{"formula": "Ba2Pd3AuGe4", "sg": "P-4m2", "xc": "r²SCAN", "DOS at EF [per eV per atom]": 0.50}
{"formula": "Al1 Nb1 Ni1", "sg": "No. 107", "xc": "r²SCAN", "DOS at EF [per eV per atom]": 0.54}
{"formula": "Sb1 Se6 Sn3", "sg": "No. 11", "xc": "r2SCAN+rVV10", "DOS at EF [per eV per atom]": 0.26}
{"formula": "Ag7 Cu2", "sg": "No. 139", "xc": "r²SCAN", "DOS at EF [per eV per atom]": 0.26}
{"formula": "Au2 In3 Pt1 Sc3", "sg": "No. 189", "xc": "r²SCAN", "DOS at EF [per eV per atom]": 0.39}
{"formula": "Fe8 Nb3 Ti1", "sg": "No. 160", "xc": "r²SCAN", "DOS at EF [per eV per atom]": 0.88}
{"formula": "Sc1 Se8 Y6", "sg": "No. 225", "xc": "r2SCAN+rVV10", "DOS at EF [per eV per atom]": 0.40}
{"formula": "Al1 Ga4 In1", "sg": "No. 12", "xc": "r²SCAN", "DOS at EF [per eV per atom]": 0.36}
{"formula": "Hf2Ti3In3", "sg": "Immm", "xc": "r²SCAN", "DOS at EF [per eV per atom]": 0.51}
{"formula": "Ba1 Ca1 Sn4", "sg": "No. 216", "xc": "r²SCAN", "DOS at EF [per eV per atom]": 0.17}
{"formula": "NaPt3O4", "sg": "Pm-3n", "xc": "r²SCAN", "DOS at EF [per eV per atom]": 0.13}
{"formula": "Au2 C1 La6", "sg": "No. 14", "xc": "r²SCAN", "DOS at EF [per eV per atom]": 0.87}